Calculated properties

Calculations on Al2SeS (space group P3m1) (+3% biaxial strain in the (0001) plane) with GLLB-SC yield a calculated lowest direct band-gap energy E_dir of 3.192 eV.
Calculations on PtNi3Si4 (space group R3) with DFT-LDA yield a D(E) averaged from about 0.2 eV below to about 0.2 eV above EF of 0.397 states/eV per atom.
With GGA-PBEsol, we obtain for Mn2NiAuSb2 (space group R3m) (at 2 GPa) a volume per atom of 18.5 Å^3/atom.
Calculations on Rh6PtNi (space group P-6m2) with MACE-MPA-0 (machine-learned potential) yield a frequency of the lowest Γ-point optical mode (negative values denote imaginary frequencies) of 93.08 cm^-1.